crystal, symmetry, system, method, calculated smallest direct gap [eV]
monoclinic Lu2HfO5, #15, -, PBE0+SOC, 7.023
hexagonal TeAsCl, #186, -1.2% uniaxial strain parallel to [1-100], LDA+SOC, 0.998